Computed values

When Mn<sub>Si</sub> (site 3 of 3) in beta′-Mg<sub>9</sub>Si<sub>5</sub> (1 of 10 replaced) is calculated with DFT (LDA), the density of states within about 0.4 eV of the Fermi level is 0.367 states/eV per atom, the spin polarisation near the Fermi level is -36.03 %, the net spin moment of the cell is 3.763 μB and the largest spin moment on one atom is 3.406 μB.
We ran PBEsol+DMFT on a sheet of PdGeSe4 (P2/m) (1 layer) and found that its largest lasting moment of a d shell in the paramagnet is 0.026 μB and its largest instantaneous moment of a d shell is 0.966 μB.
When Al<sub>In</sub> (site 2 of 2) in epsilon-InSe (P-6m2, no. 187) (1 of 16 replaced) is calculated with r2SCAN+D3(BJ), the substitution energy is -0.3 eV.
We ran SOGGA on Sn substituting for Si in ZnIn6SiN8 (P-42m) (1 in 4) (remark: doubtful: it includes the strain energy of another functional's geometry) and found that its substitution energy is 2.8 eV.
When GdRu4Sn6 (I-42m) is calculated with DFT-PBEsol, the density of states within about 0.4 eV of the Fermi level is 0.593 states/eV per atom, the spin polarisation near the Fermi level is -2.77 % and the largest spin moment on one atom is 6.979 μB.
We ran BEEF-vdW on VSn<sub>2</sub>S<sub>6</sub> (R-3, no. 148) and found that its formation energy is -0.5 eV/atom.
When the (11-20) surface plane of delafossite ScAgO<sub>2</sub> (R-3m, no. 166) (thickness t = 8.0 Å) is calculated with optB88-vdW, the ionization potential is 5.0 eV.
We ran DFT (LDA) on Cs<sub>2</sub>HfBr<sub>2</sub>Cl<sub>3</sub>I (Fmm2, no. 42) and found that its hole mass (harmonic mean over directions) is 0.808 m_e.
When neutral Vac<sub>Ca</sub> (site 2 of 2) in Ca<sub>3</sub>Pt<sub>4</sub>Ga<sub>4</sub> (I-42m, no. 121) (calculated in a cell of 33 atoms) is calculated with DFT-r2SCAN, the density of states within about 0.4 eV of the Fermi level is 0.373 states/eV per atom.
We ran HSE12s on Hf<sub>2</sub>TiN (Immm, no. 71) and found that its density of states within about 0.2 eV of the Fermi level is 0.350 states/eV per atom and its mean Fermi velocity is 4.758 10⁵ m/s.
We ran DFT-r2SCAN on Ti<sub>6</sub>BP<sub>2</sub> (P-62m, no. 189) and found that its lattice constant a is 6.564 Å, its lattice constant c is 3.368 Å, its density is 4.756 g/cm³, its mean distance to the nearest neighbour is 2.463 Å and its shortest distance between two atoms is 2.310 Å.
We ran rVV10 on W2ReS4Se2 (Cm) and found that its formation energy is -0.6 eV/atom.